Simulation summary

Q: What does r²SCAN+D3(BJ) give for Rb2CaSnO4 in #10 (remark: doubtful)?
A: The hole effective mass mh* harmonically averaged over directions is 1.353 m₀.

Q: What does r²SCAN+D3(BJ) give for SbAs3S2Se4 in #8?
A: The hole effective mass mh* harmonically averaged over directions is 0.357 m₀ and the highest phonon frequency at q = 0 for the cell used in the calculation is 323.0 1/cm.

Task: estimate the TASK result for Mg2HgP2 in #156.
Answer: hole effective mass mh* harmonically averaged over directions 0.690 m₀

Task: estimate the HSE result for CsSbTe2 in #166 (remark: doubtful).
Answer: hole effective mass mh* harmonically averaged over directions 0.500 m₀

Task: estimate the vdW-DF3-opt1 result for CsMg4Sb3 in #123.
Answer: hole effective mass mh* harmonically averaged over directions 0.416 m₀

Q: What does r²SCAN give for CsSrScI6 in P312 (remark: doubtful)?
A: The hole effective mass mh* harmonically averaged over directions is 3.176 m₀.

Q: What does AM05 give for KAgCdS2 in #13?
A: The hole effective mass mh* harmonically averaged over directions is 1.043 m₀.

Task: estimate the TASK result for Rb2K2BeP2 in #160.
Answer: hole effective mass mh* harmonically averaged over directions 3.037 m₀

Task: estimate the HSE result for InScB2P4 in I-42m (remark: doubtful).
Answer: hole effective mass mh* harmonically averaged over directions 0.677 m₀

Q: What does GGA-PBEsol give for In2P2S2Te5Se in #1?
A: The hole effective mass mh* harmonically averaged over directions is 0.282 m₀, the GH is 9.51 GPa, the E_VRH is 24.69 GPa, the highest phonon frequency at q = 0 for the cell used in the calculation is 504.8 1/cm, the alloy formation enthalpy from the P1 parent compounds InPSSe3 and InPSTe3 is 5.898 meV per atom and the Voigt-Reuss-Hill Poisson ratio ν_VRH is 0.298.

Task: estimate the LDA+U result for In2MnZnF6 in #225.
Answer: hole effective mass mh* harmonically averaged over directions 1.613 m₀, largest single-site spin moment (m_max) 4.540 μB, GH 24.67 GPa, E_VRH 67.80 GPa, second-order elastic constant C11 143.2 GPa and second-order elastic constant C12 63.01 GPa

Q: What does MVS give for CsNaCdO2 in #12 (remark: doubtful)?
A: The hole effective mass mh* harmonically averaged over directions is 1.672 m₀.

Q: What does HSE give for ordered PbS0.6Se0.4 in #166 (remark: doubtful)?
A: The hole effective mass mh* harmonically averaged over directions is 0.142 m₀.

Task: estimate the rVV10 result for CaMgBiCl in R-3m.
Answer: hole effective mass mh* harmonically averaged over directions 0.271 m₀, GH 19.68 GPa, E_VRH 50.31 GPa, second-order elastic constant C11 60.66 GPa and second-order elastic constant C12 27.91 GPa

Task: estimate the GGA-PBEsol result for CdMg4S4Se in #119 (remark: doubtful).
Answer: hole effective mass mh* harmonically averaged over directions 0.580 m₀

Q: What does r²SCAN+D3(BJ) give for CsKCd2OSe2 in #8?
A: The hole effective mass mh* harmonically averaged over directions is 0.726 m₀ and the highest phonon frequency at q = 0 for the cell used in the calculation is 574.4 1/cm.